## MoFe2Al intermetallic in #139
LDA results
remark: doubtful: it includes the strain energy of another functional's geometry
formation energy from the elements: -0.3 eV atom⁻¹

## Ga4P2AsSb in #111
PBE+D3(BJ) results
directionally averaged hole effective mass (harmonic mean): 0.084 m_0
Hill shear modulus: 41.64 GPa
Hill Young's modulus EH: 103.3 GPa
elastic stiffness c11: 104.4 GPa
elastic stiffness c12: 46.73 GPa

## scandium indium gallium nitride (Sc2In2GaN5) in #160
PBEsol results
electron effective mass m*: 0.47 m_0

## scandium copper gallium oxide (ScCu3Ga2O6) in #12
PBEsol results
formation energy from the elements: -1.7 eV atom⁻¹